DFT results

Crystal; Symmetry; Theory; Formation energy [eV per atom]
SrMgI4; P2/m; r2SCAN+rVV10; -1.54
TlPb2IrO8; Cmmm; r²SCAN; -0.85
La2CeP3; P-3m1; r2SCAN+rVV10; -1.79
L21 Ru2FeSi; -; r²SCAN; -0.46